SnGe7Si4 (space group Pm), neutral interstitial H (H_i), 24-atom cell
functional: revTPSS
calculated E_LUMO − E_HOMO: 0.000 eV

(100) CdMgSSe surface (space group Pmn21), 10.4 Å film
functional: TASK
CBM depth below vacuum: 2.7 eV

Ag2Ti (space group P6/mmm)
functional: r2SCAN
unit cell dimension a: 4.660 Å
lattice parameter c: 2.702 Å

HfTiPd4Al2 (space group P-6m2), Ga substituting for Al, 1 in 8
functional: HSE06
near-Fermi-level density of states (DOS, window half-width ≈ 0.4 eV): 0.450 states/eV per atom

Cd2SnBr6 (space group C2/m)
functional: HSE06+D3
mean interlayer d-spacing: 6.481 Å

FeGe2 (space group P42/mnm)
functional: r2SCAN
bulk elastic modulus: 128 GPa

Ta2CuO6 (space group Immm), Li atom occupying a Cu lattice site (LiCu) (site 2 of 2), 1 in 4
functional: r2SCAN
substitutional energy: -1.9 eV

tetragonal Fe2B (space group I4/mcm), O atom occupying a B lattice site (OB), 12.5% O
functional: PBEsol+DMFT
max. long-lived d moment (PM state): 1.716 μB
largest instantaneous d-shell magnetic moment: 2.337 μB

Ac2O2BrCl (space group P4mm)
functional: PBEsol
mean clamped-ion dielectric constant: 4.352
polarization-averaged long-wavelength refractive index: 2.086
extraordinary minus ordinary refractive index: -0.031

TiSbSe4 (space group C2/m), 2D sheet, 1 layer
functional: r²SCAN+D3(BJ)
remark: doubtful
workfunction: 5.7 eV

Ti4C3O (space group R-3m), neutral Ti vacancy (VTi) (next to 6 C), 32-atom cell
functional: AM05
near-Fermi-level density of states (DOS, window half-width ≈ 0.4 eV): 0.220 states/eV per atom

corundum-type In2O3, Fe atom occupying an In lattice site (FeIn), 1 in 16
functional: PBEsol
total spin moment per cell: 5 μB
largest local spin magnetic moment μ_spin: 3.859 μB